Computed values

Q: What does vdW-DF2 give for K2RbI3 (space group No. 164)?
A: The formation energy from the elements is -1.83 eV/atom.

Task: estimate the MACE-MPA-0+D3(BJ) (machine-learned potential) result for ZnAl2S4 (zinc aluminum sulfide) (space group No. 166).
Answer: formation energy from the elements -1.00 eV/atom

Q: What does DFT (r2SCAN) give for In3HfSc2 (space group No. 123)?
A: The formation energy from the elements is -0.44 eV/atom.

Q: What does DFT (LDA) give for Sn5Ni4Ge3 (space group No. 215)?
A: The formation energy from the elements is -0.07 eV/atom.

Q: What does AM05 give for Zn3Se2Te (space group No. 44) (remark: doubtful: it includes the strain energy of another functional's geometry)?
A: The formation energy from the elements is -0.57 eV/atom.

Q: What does DFT (LDA) give for ZnZrSc2N (space group No. 123) (remark: doubtful: it includes the strain energy of another functional's geometry)?
A: The formation energy from the elements is -1.11 eV/atom.

Q: What does rVV10 give for MnW2Se4Te2 (space group No. 156) (remark: not the ground state)?
A: The formation energy from the elements is -0.28 eV/atom.

Q: What does N12 give for AuAgCs2Te2 (space group No. 187)?
A: The formation energy from the elements is -0.58 eV/atom.

Q: What does MACE-MPA-0 (machine-learned potential) give for PdCaGe (space group No. 194)?
A: The formation energy from the elements is -0.72 eV/atom.

Q: What does hybrid DFT (HSE06) give for CuNiNb (space group No. 107)?
A: The formation energy from the elements is -0.02 eV/atom.

Q: What does OFR2 give for Ti3TaCN (space group No. 44) (remark: doubtful: it includes the strain energy of another functional's geometry)?
A: The formation energy from the elements is -1.02 eV/atom.

Task: estimate the PET-OMAD-S (machine-learned potential) result for Sn2Ti (space group No. 139).
Answer: formation energy from the elements -0.20 eV/atom